r²SCAN+U predicts that Na4 Ni1 O3 (space group C2/m, no. 12) has a ρ of 3.11 g/cm3 and an E_compound − E_competing phases of 177 meV atom⁻¹.
r²SCAN+U predicts that Hf1 O8 Pb1 V2 (space group I4̄, no. 82) has a bulk modulus B0 of 150 GPa.
r2SCAN gives Au3TiTa3O11 (space group R-3c) a ΔHf of -2.3 eV atom⁻¹.
r2SCAN predicts that Nd1 O12 Ta3 Y2 (space group C2/c, no. 15) (remark: without LO-TO splitting) has a highest-frequency Γ mode without LO–TO splitting of 833 cm⁻¹.
r2SCAN predicts that a (113)-oriented Be1 Ir2 Pt6 Si3 surface (space group P4̄m2, no. 115) has a surface formation energy of 2.1 J/m^2.
r²SCAN+rVV10 predicts that MoB2S4 (space group R3m) has a volume per atom of 16 Å^3/atom.
r²SCAN+DMFT at 600 K with no U on the anions and a fixed double counting, paramagnetic, from the conductivity under 0.5 eV predicts that As1 Fe1 Li1 (space group I4̄m2, no. 119) (double counting: fixed, bands: r2scan, kelvin: 600, wavelength: 5000) has a plasma energy from the DMFT conductivity integrated up to 0.5 eV of 3.04 eV.
r2SCAN predicts that UCdPN (space group P4/nmm) has a volume per atom of 18 Å^3/atom.
r2SCAN gives Al6 Br1 F1 Na4 O24 Si6 Tl4 (space group P2, no. 3) a shear modulus of 29 GPa and a Young's modulus of elasticity of 74 GPa.
r2SCAN gives Ag3 I1 O6 (space group C2/m, no. 12) a shear modulus of 20 GPa and a Young's modulus of elasticity of 56 GPa.
r2SCAN predicts that NiGe2 (space group Fm-3m) has a ΔHf of -0.1 eV atom⁻¹.
PBEsol gives Fe1 Ni7 (space group Fm3̄m, no. 225) an electron-phonon resistivity at 300 K along the direction of highest conductivity of 2.03 uOhm cm, a mean spin polarisation of the phonon-limited current of 87 %, a magnitude of the average transport spin polarization (electron–phonon scattering only) of 87 % and a phonon-limited current spin polarization P, maximized over direction of 87 %.